Calculated properties

| Compound | Symmetry | Case | Functional | Surface energy per unit area [J/m2] |
|---|---|---|---|---|
| NbRu3Ge2 (101) surface | #123 | 11.4 Å thick film | PBEsol | 2.28 |